{"formula": "Ni10Sn3", "sg": "P63/m", "case": "Sb dopant on a Sn site (Sb_Sn), 1 out of 6", "xc": "DFT-r2SCAN", "density of states N(E) averaged over approximately EF ± 0.4 eV [states/eV per atom]": 1.089}
{"formula": "YCoGe", "sg": "P4/nmm", "case": "Zr dopant on an Y site (Zr_Y), 1 out of 8", "xc": "DFT-HSE06", "density of states N(E) averaged over approximately EF ± 0.4 eV [states/eV per atom]": 0.361}
{"formula": "La9In3C2", "sg": "P-3m1", "xc": "HSE12s", "density of states N(E) averaged over approximately EF ± 0.4 eV [states/eV per atom]": 0.635}
{"formula": "YIrGe", "sg": "Pnma", "xc": "HSEsol", "density of states N(E) averaged over approximately EF ± 0.4 eV [states/eV per atom]": 0.256}